Computed values

* gaseous NiPr2, name: diisopropylaminyl radical: ωB97X-D3(BJ) sum of Hirshfeld atomic spin populations within each CH group 0.05, Hirshfeld spin population ρ$_{spin}$(N) 0.75